Calculated properties

formula	space group	system	method	remark	isotropic elastic dipole (positive for lattice expansion) [eV]
body-centered cubic niobium	-	substitutional ruthenium impurity (Ru_Nb)	RPBE	the same calculation in PBEsol missed its lab check	-5.7
gold	Fm-3m	substitutional magnesium impurity (Mg_Au)	DFT-PBEsol	this method missed its lab check	-0.4